The (010) facet of Ag2HgGeTe3Se [#8] was studied in DFT (r2SCAN) (remark: on (010), C next to Ag, H to Te), where its r2SCAN energy of CH4 fragments coadsorbed on neighboring sites equals 1.58 eV. β-MgMoO4 was studied in DFT (r2SCAN), where its volumetric mass density equals 3.81 g cm⁻³, its decomposition energy ΔE_d (compound minus competing phases) equals -46 meV atom⁻¹ and its cohesive energy per atom equals 5.61 eV/atom.